Computed values

Compound & Space group & Method & Remark & Ballistic conductance per area (across the (001) plane) [×10¹⁵ S/m²] & Ballistic conductance per area (across the (100) plane) [×10¹⁵ S/m²] & Ballistic conductance per area (across the (010) plane) [×10¹⁵ S/m²] & Ballistic conductance per area (across the (110) plane) [×10¹⁵ S/m²] & Ballistic conductance per area (across the (101) plane) [×10¹⁵ S/m²] & Ballistic conductance per area (across the (011) plane) [×10¹⁵ S/m²] \\
\hline
Ca1 In4 Ni1 & Cmcm & r2SCAN meta-GGA & not checked against measurements & 0.448 & 0.548 & 0.378 & 0.542 & 0.523 & 0.453 \\